At the vdW-DF3-opt2 level, the (100) surface of CaZn2Si2 [I4/mmm] (6.3 Å film) shows a workfunction of 4.27 eV.